DFT results

bare silicon (001) surface with a 2×1 reconstruction, band of the wag of PH2 bonded to Ge (one mode per cell) at the reacting site after the step PH3(g) → PH2* + H* (at the two atoms of one dimer (bare Ge and bare Ge)), 2.4 nm² cell by DFT (PBEsol) (remark: the product may have lower forms) -> harmonic frequency 620 1/cm